Simulation summary

[binary-encounter-Bethe (BEB) theory on G0W0 levels//ωB97X-D3(BJ)] gaseous SiMe2(OSiH3), name: dimethyl(siloxo)silicon (remark: not checked against measurements): electron-impact total ionization cross section (TICS) at 50 eV = 15.0 Å², electron-impact total ionization cross section (TICS) at 70 eV = 15.6 Å², electron-impact total ionization cross section (TICS) at 100 eV = 15.0 Å², electron-impact total ionization cross section (TICS) at 200 eV = 11.6 Å², electron-impact total ionization cross section (TICS) at 500 eV = 6.69 Å², electron-impact total ionization cross section (TICS) at 1000 eV = 4.02 Å²